Computed values

We ran DFT (r2SCAN) on the Mo-Re-Al compound MoRe₇Al₄ [Cm, #8] and found that its shear modulus G is 146 GPa and its Young's modulus is 370 GPa. When the lanthanum scandium zirconium sulfide La₂ScZr₄S₁₀ [C2/m, #12] is calculated with DFT (r2SCAN), the shear modulus G is 44 GPa and the Young's modulus is 112 GPa.